Calculated properties

Crystal, System, Functional, Remark, "Core-level Ga 2p3/2 binding energy (from the vacuum level of the adsorbate-free surface, calibrated to one measured line) [eV]"
clean GaAs(110) surface, "surface Ga atom (bonded to 3 As, and to N of the adsorbate; 0.1 Å below the adsorbate-free surface's top heavy atom) beside the adsorbed product of the step SiMe3(NMe2) → SiMe3* + NMe2*, coverage 0.74 per nm²", r2SCAN ΔSCF on r2SCAN+rVV10 geometries, "its lab check passed, but had no case like this; its calibration, in a metal, may not carry over; the product may have lower forms", 1121.49
a-InGaZnO4 with OH coverage of 6.9 nm⁻², "surface Ga atom (bonded to 4 O, and to N of the adsorbate; 1.1 Å below the adsorbate-free surface's top heavy atom) beside the adsorbed product of the step O-In(NMe2)2* + H2O → O-In(NMe2)(OH)* + HNMe2 (earlier: In(NMe2)3 monomer binds at O-H and loses NMe2 as HNMe2), coverage 0.86 per nm²", r2SCAN ΔSCF on r2SCAN+rVV10 geometries, "its lab check passed, but had no case like this; one small patch, and a learned potential made the glass; the surface is metastable, as it has a lower form; its calibration, in a metal, may not carry over; the product may have lower forms", 1121.87